Simulation summary

TlCsTeSe2 (C2/m), (010)-oriented surface, 10.7 Å thick film by MACE-MPA-0+D3(BJ) (machine-learned potential) -> surface formation energy 0.3 J m⁻²
SnAu2 (I4/mmm), (110)-oriented surface, 13.1 Å thick film by r2SCAN -> surface formation energy 0.5 J m⁻²
MnMg2Se3 (Imm2), (100)-oriented surface, 8.4 Å thick film by PBEsol (remark: not the ground state) -> net magnetic moment μ 0.8 Bohr magnetons per atom
β-molybdenum digermanide by GAM -> near-Fermi-level density of states (DOS, window half-width ≈ 0.4 eV) 0.222 states/eV per atom
Ba3La4O9 (R3), P substituting for O (site 3 of 3), 1 in 18 by HSE06 -> calculated widest gap in the density of states around EF 1.689 eV, calculated energy gap between occupied and unoccupied states 1.173 eV, net magnetic moment of the simulation cell (spin only) 1 μB, maximum atom-resolved spin moment 0.629 μB
ZnLa2Mg (Fm-3m), neutral antisite Mg on the La sublattice, 32-atom supercell, referenced to the pure elements by HSE06 (remark: doubtful: it includes the strain energy of another functional's geometry) -> energy of formation 0.6 eV
ZnCoTi2 (P4/mmm), (110)-oriented surface, 4.2 Å thick film by HISS -> near-Fermi-level density of states (DOS, window half-width ≈ 0.2 eV) 0.653 states/eV per atom
AuPt3Sb8 (R-3), Si on the Sb site (next to 1 Au, 2 Pt and 1 Sb), 1 out of 16 by PBEsol -> energy of substitution 0.2 eV
LiH2N (C2/c), free-standing 2D crystal, 3-layer stack by rVV10 -> cleaving energy 0.2 J m⁻²
BaLaAgS3 (P21/m), (010) surface, 6.4 Å film by HSE06 -> calculated band gap 2.3 eV
lithium orthoantimonate (P2/c) by HSE06 -> calculated direct band gap 5.268 eV
NiCu3Al6 (P3m1), (11-20) surface, 8.2 Å film by r2SCAN -> surface formation energy 1.3 J m⁻²
Ni3Bi2Se2 (I213), neutral Ni vacancy, 28-atom cell by r2SCAN -> maximum host-atom displacement 0.238 Å
FeCr4Nb5 (P4/mmm), (110)-oriented surface, 6.5 Å thick film by HSE03 -> net magnetic moment μ 0.9 Bohr magnetons per atom
Al5Ni2Co2Ru (Amm2) by PBEsol+DMFT -> largest long-lived d-shell local moment in the paramagnetic state 0.269 μB, largest unscreened (instantaneous) d-shell local moment 1.347 μB, quasiparticle mass enhancement 1.363
Cr2YO6 (P-31m), Mn on the Cr site, 1 out of 6 by PBEsol -> near-Fermi-level density of states (DOS, window half-width ≈ 0.4 eV) 0.433 states/eV per atom, spin polarization P close to the Fermi level 99.48 %, net magnetic moment of the simulation cell (spin only) 10 μB, maximum atom-resolved spin moment 2.399 μB